Q: What does HSE06 on r2SCAN geometries give for the metal with the most spin at an O vacancy (charge +1) in amorphous InGaZnO4 (a-InGaZnO4) (remark: not checked against measurements; a learned potential made the glass; this method's Ga and In couplings were 30 to 70% too small in two measured radicals; the isotropic part lacks core polarization; such forms are almost never the stable ones; most sites may ionize in a larger cell; some sites ionize in HSE06)?
A: The isotropic ¹¹⁵In hyperfine coupling (mean over 24 sites where that is In) is 3191 MHz, the A_iso(¹¹⁵In) (min. of 24 sites where that metal is In) is 1150 MHz, the A_iso(¹¹⁵In) (max. of 24 sites where that metal is In) is 5236 MHz, the scatter (1σ) of the isotropic ¹¹⁵In hyperfine coupling (over 24 sites where that is In) is 1141 MHz, the isotropic ¹¹⁵In hyperfine coupling (mean over the 16 sites where it's bonded to 4 O) is 3532 MHz and the isotropic ¹¹⁵In hyperfine coupling (mean over the 8 sites where it's bonded to 5 O) is 2509 MHz.

Q: What does r²SCAN give for an In atom (neighbours O at 2.05, 2.07, 2.14 and 2.53 Å; nearest metal Ga at 2.83 Å; 1.96 Å from the defect) with the most spin in its sphere at an O vacancy (charge +1; the missing O was bonded to 2 In and 1 Ga; nearest metals Ga at 1.6 Å, In at 2.0 Å, Zn at 3.2 Å, Zn at 3.3 Å and In at 3.3 Å) in amorphous multicomponent oxide with In, Ga and Zn cations in a mole ratio of 5:1:6 (remark: not checked against measurements; a learned potential made the glass; this method's Ga and In couplings were 30 to 70% too small in two measured radicals; the isotropic part lacks core polarization; this form is never the stable one in HSE06)?
A: The Fermi contact term for ¹¹⁵In is 1386 MHz, the ¹¹⁵In A-tensor principal value (smallest by absolute value) is 1297 MHz, the principal ¹¹⁵In hyperfine coupling constant of intermediate magnitude is 1302 MHz and the principal value of A(¹¹⁵In) with the largest magnitude is 1560 MHz.

Q: What does r²SCAN give for an In atom (neighbours O at 2.01, 2.07, 2.08 and 2.13 Å; nearest metal In at 3.19 Å; 2.87 Å from the defect) at an O vacancy (charge +1; the missing O was bonded to 3 In and 1 Zn; nearest metals In at 1.7 Å, Zn at 2.4 Å, In at 2.7 Å, In at 2.9 Å and In at 2.9 Å) in a-In-Zn-O (cation ratio In:Zn = 5:1) (remark: not checked against measurements; a learned potential made the glass; it may ionize in a larger cell; this method's Ga and In couplings were 30 to 70% too small in two measured radicals; the isotropic part lacks core polarization; this form is never the stable one in HSE06)?
A: The Fermi contact term for ¹¹⁵In is 190 MHz, the ¹¹⁵In A-tensor principal value (smallest by absolute value) is 189 MHz, the principal ¹¹⁵In hyperfine coupling constant of intermediate magnitude is 190 MHz and the principal value of A(¹¹⁵In) with the largest magnitude is 192 MHz.

Q: What does LAK on r2SCAN geometries give for the metal with the most spin at an O vacancy holding one H (charge 0; with one electron trapped on metals) in a-In-Zn-O (cation ratio In:Zn = 1:2) (remark: not checked against measurements; a learned potential made the glass; the isotropic part lacks core polarization; such forms are almost never the stable ones; some sites may ionize in a larger cell)?
A: The isotropic ¹¹⁵In hyperfine coupling (mean over 4 sites where that is In) is 2931 MHz, the A_iso(¹¹⁵In) (min. of 4 sites where that metal is In) is 1737 MHz, the A_iso(¹¹⁵In) (max. of 4 sites where that metal is In) is 5873 MHz and the scatter (1σ) of the isotropic ¹¹⁵In hyperfine coupling (over 4 sites where that is In) is 1978 MHz.

Q: What does LAK on r2SCAN geometries give for an In atom (neighbours O at 2.09, 2.18, 2.20 and 2.42 Å; nearest metal Ga at 3.09 Å; 2.07 Å from the defect) with the most spin in its sphere at an O vacancy (charge +1; the missing O was bonded to 1 In and 2 Ga; nearest metals In at 2.1 Å, Ga at 2.3 Å, Ga at 2.4 Å, In at 3.1 Å and Ga at 3.5 Å) in a-In-Ga-O (cation ratio In:Ga = 1:2) (remark: not checked against measurements; a learned potential made the glass; the isotropic part lacks core polarization; this form is never the stable one in HSE06)?
A: The Fermi contact term for ¹¹⁵In is 6302 MHz, the ¹¹⁵In A-tensor principal value (smallest by absolute value) is 6209 MHz, the principal ¹¹⁵In hyperfine coupling constant of intermediate magnitude is 6215 MHz and the principal value of A(¹¹⁵In) with the largest magnitude is 6481 MHz.

Task: estimate the r²SCAN result for an In atom (neighbours O at 2.04, 2.06, 2.07 and 2.10 Å; H at 2.30 Å; nearest metal Zn at 3.21 Å; 2.3 Å from the defect) at interstitial H (charge 0; as H on metal; nearest metals Zn at 1.7 Å, In at 2.3 Å, Zn at 2.5 Å, Ga at 2.6 Å and Ga at 3.2 Å) in amorphous multicomponent oxide with In, Ga and Zn cations in a mole ratio of 1:3:6 (remark: a learned potential made the glass; the structure isn't a minimum in HSE06; this method's Ga and In couplings were 30 to 70% too small in two measured radicals; the isotropic part lacks core polarization; this form is never the stable one in HSE06).
Answer: Fermi contact term for ¹¹⁵In -180 MHz, ¹¹⁵In A-tensor principal value (smallest by absolute value) -175 MHz, principal ¹¹⁵In hyperfine coupling constant of intermediate magnitude -179 MHz and principal value of A(¹¹⁵In) with the largest magnitude -185 MHz

Q: What does r²SCAN give for an In atom (neighbours O at 2.09, 2.11, 2.11, 2.19 and 2.34 Å; nearest metal In at 3.05 Å; 2.17 Å from the defect) at an O vacancy (charge +1; the missing O was bonded to 2 In and 1 Ga; nearest metals Ga at 2.0 Å, In at 2.1 Å, In at 2.2 Å, Ga at 3.7 Å and In at 3.7 Å) in a-In-Ga-O (cation ratio In:Ga = 1:1) (remark: not checked against measurements; a learned potential made the glass; this method's Ga and In couplings were 30 to 70% too small in two measured radicals; the isotropic part lacks core polarization; this form is never the stable one in HSE06)?
A: The Fermi contact term for ¹¹⁵In is 523 MHz, the ¹¹⁵In A-tensor principal value (smallest by absolute value) is 503 MHz, the principal ¹¹⁵In hyperfine coupling constant of intermediate magnitude is 503 MHz and the principal value of A(¹¹⁵In) with the largest magnitude is 565 MHz.

Q: What does HSE06 on r2SCAN geometries give for an In atom (neighbours O at 2.07, 2.11 and 2.17 Å; nearest metal Zn at 2.95 Å; 1.64 Å from the defect) with the most spin in its sphere at an O vacancy (charge +1; the missing O was bonded to 1 In, 1 Ga and 2 Zn; nearest metals In at 1.6 Å, Zn at 2.3 Å, Zn at 2.5 Å, Ga at 2.7 Å and Zn at 3.5 Å) in amorphous In-Ga-Zn oxide (In:Ga:Zn = 1:1:2) (remark: not checked against measurements; a learned potential made the glass; this method's Ga and In couplings were 30 to 70% too small in two measured radicals; the isotropic part lacks core polarization; this form is never the stable one in HSE06)?
A: The Fermi contact term for ¹¹⁵In is 5428 MHz, the ¹¹⁵In A-tensor principal value (smallest by absolute value) is 5307 MHz, the principal ¹¹⁵In hyperfine coupling constant of intermediate magnitude is 5312 MHz and the principal value of A(¹¹⁵In) with the largest magnitude is 5665 MHz.

Q: What does r²SCAN give for an In atom (neighbours O at 2.06, 2.12, 2.16, 2.18 and 2.24 Å; nearest metal Zn at 2.92 Å; 4.49 Å from the defect) at interstitial H (charge 0; as a hydroxyl; nearest metals Ga at 2.1 Å, Ga at 2.4 Å, Zn at 2.4 Å, Ga at 2.6 Å and Ga at 3.3 Å) in amorphous multicomponent oxide with In, Ga and Zn cations in a mole ratio of 1:4:1 (remark: not checked against measurements; a learned potential made the glass; it may ionize in a larger cell; this method's Ga and In couplings were 30 to 70% too small in two measured radicals; the isotropic part lacks core polarization; this form is never the stable one in HSE06)?
A: The Fermi contact term for ¹¹⁵In is 58.8 MHz, the ¹¹⁵In A-tensor principal value (smallest by absolute value) is 58.5 MHz, the principal ¹¹⁵In hyperfine coupling constant of intermediate magnitude is 58.9 MHz and the principal value of A(¹¹⁵In) with the largest magnitude is 59.2 MHz.

Q: What does LAK on r2SCAN geometries give for an In atom (neighbours O at 2.07, 2.10 and 2.14 Å; nearest metal Zn at 2.90 Å; 1.77 Å from the defect) with the most spin in its sphere at an O vacancy (charge +1; the missing O was bonded to 2 In and 2 Zn; nearest metals In at 1.8 Å, Zn at 2.3 Å, Zn at 2.6 Å, In at 2.6 Å and Zn at 3.3 Å) in a-In-Zn-O (cation ratio In:Zn = 2:1) (remark: not checked against measurements; a learned potential made the glass; it may ionize in a larger cell; the isotropic part lacks core polarization; this form is never the stable one in HSE06)?
A: The Fermi contact term for ¹¹⁵In is 4408 MHz, the ¹¹⁵In A-tensor principal value (smallest by absolute value) is 4315 MHz, the principal ¹¹⁵In hyperfine coupling constant of intermediate magnitude is 4316 MHz and the principal value of A(¹¹⁵In) with the largest magnitude is 4595 MHz.

Q: What does HSE06 on r2SCAN geometries give for an In atom (neighbours O at 2.13, 2.17, 2.25, 2.32 and 2.34 Å; nearest metal Ga at 3.08 Å; 2.16 Å from the defect) with the most spin in its sphere at an O vacancy (charge +1; the missing O was bonded to 1 In, 1 Ga and 1 Zn; nearest metals In at 2.2 Å, Ga at 2.5 Å, Zn at 2.6 Å, Zn at 2.7 Å and In at 3.4 Å) in amorphous multicomponent oxide with In, Ga and Zn cations in a mole ratio of 3:2:1 (remark: not checked against measurements; a learned potential made the glass; it may ionize in a larger cell; this method's Ga and In couplings were 30 to 70% too small in two measured radicals; the isotropic part lacks core polarization; this form is never the stable one in HSE06)?
A: The Fermi contact term for ¹¹⁵In is 4019 MHz, the ¹¹⁵In A-tensor principal value (smallest by absolute value) is 3978 MHz, the principal ¹¹⁵In hyperfine coupling constant of intermediate magnitude is 3980 MHz and the principal value of A(¹¹⁵In) with the largest magnitude is 4100 MHz.

Q: What does LAK on r2SCAN geometries give for an In atom (neighbours O at 2.08, 2.12, 2.12, 2.18 and 2.23 Å; nearest metal Ga at 2.92 Å; 4.0 Å from the defect) at an O vacancy (charge +1; the missing O was bonded to 1 In, 1 Ga and 1 Zn; nearest metals In at 1.9 Å, Zn at 2.0 Å, Ga at 2.6 Å, Ga at 3.7 Å and Ga at 3.9 Å) in amorphous multicomponent oxide with In, Ga and Zn cations in a mole ratio of 1:2:1 (remark: not checked against measurements; a learned potential made the glass; the isotropic part lacks core polarization; this form is never the stable one in HSE06)?
A: The Fermi contact term for ¹¹⁵In is 18.1 MHz, the ¹¹⁵In A-tensor principal value (smallest by absolute value) is 17.3 MHz, the principal ¹¹⁵In hyperfine coupling constant of intermediate magnitude is 17.5 MHz and the principal value of A(¹¹⁵In) with the largest magnitude is 19.6 MHz.

Task: estimate the HSE06 on r2SCAN geometries result for an In atom (neighbours O at 2.11, 2.13, 2.14, 2.17 and 2.30 Å; nearest metal In at 3.19 Å; 4.36 Å from the defect) at an O vacancy (charge +1; the missing O was bonded to 2 In and 1 Ga; nearest metals In at 1.7 Å, Ga at 2.0 Å, In at 2.3 Å, In at 3.0 Å and In at 3.4 Å) in amorphous multicomponent oxide with In, Ga and Zn cations in a mole ratio of 3:1:1 (remark: not checked against measurements; a learned potential made the glass; it may ionize in a larger cell; this method's Ga and In couplings were 30 to 70% too small in two measured radicals; the isotropic part lacks core polarization; this form is never the stable one in HSE06).
Answer: Fermi contact term for ¹¹⁵In 103 MHz, ¹¹⁵In A-tensor principal value (smallest by absolute value) 101 MHz, principal ¹¹⁵In hyperfine coupling constant of intermediate magnitude 101 MHz and principal value of A(¹¹⁵In) with the largest magnitude 108 MHz

Q: What does LAK on r2SCAN geometries give for an In atom (neighbours O at 2.16, 2.19, 2.22, 2.22, 2.25 and 2.31 Å; nearest metal Zn at 3.33 Å; 5.82 Å from the defect) at an O vacancy (charge +1; the missing O was bonded to 4 In; nearest metals In at 1.9 Å, In at 2.2 Å, In at 2.7 Å, In at 2.7 Å and Zn at 3.1 Å) in a-In-Zn-O (cation ratio In:Zn = 1:1) (remark: not checked against measurements; a learned potential made the glass; it may ionize in a larger cell; the isotropic part lacks core polarization; this form is never the stable one in HSE06)?
A: The Fermi contact term for ¹¹⁵In is 83.0 MHz, the ¹¹⁵In A-tensor principal value (smallest by absolute value) is 82.0 MHz, the principal ¹¹⁵In hyperfine coupling constant of intermediate magnitude is 82.0 MHz and the principal value of A(¹¹⁵In) with the largest magnitude is 86.0 MHz.

Task: estimate the HSE06 on r2SCAN geometries result for an In atom (neighbours O at 2.03, 2.06, 2.10 and 2.14 Å; nearest metal Ga at 3.41 Å; 4.33 Å from the defect) at an O vacancy (charge +1; the missing O was bonded to 4 In; nearest metals In at 1.8 Å, In at 2.1 Å, In at 2.2 Å, In at 2.6 Å and In at 3.6 Å) in amorphous multicomponent oxide with In, Ga and Zn cations in a mole ratio of 4:1:1 (remark: not checked against measurements; a learned potential made the glass; this method's Ga and In couplings were 30 to 70% too small in two measured radicals; the isotropic part lacks core polarization; this form is never the stable one in HSE06).
Answer: Fermi contact term for ¹¹⁵In 70.2 MHz, ¹¹⁵In A-tensor principal value (smallest by absolute value) 68.3 MHz, principal ¹¹⁵In hyperfine coupling constant of intermediate magnitude 68.3 MHz and principal value of A(¹¹⁵In) with the largest magnitude 74.0 MHz

Task: estimate the LAK on r2SCAN geometries result for an In atom (neighbours O at 2.11, 2.12, 2.16, 2.16 and 2.21 Å; nearest metal Ga at 3.02 Å; 2.36 Å from the defect) at an O vacancy holding two H (charge +1; as H2; the missing O was bonded to 1 In, 2 Ga and 1 Zn; nearest metals Ga at 2.1 Å, Ga at 2.3 Å, In at 2.4 Å, Zn at 2.8 Å and Ga at 3.4 Å) in amorphous multicomponent oxide with In, Ga and Zn cations in a mole ratio of 2:3:1 (remark: not checked against measurements; a learned potential made the glass; the isotropic part lacks core polarization; this form is never the stable one in HSE06).
Answer: Fermi contact term for ¹¹⁵In 396 MHz, ¹¹⁵In A-tensor principal value (smallest by absolute value) 373 MHz, principal ¹¹⁵In hyperfine coupling constant of intermediate magnitude 373 MHz and principal value of A(¹¹⁵In) with the largest magnitude 441 MHz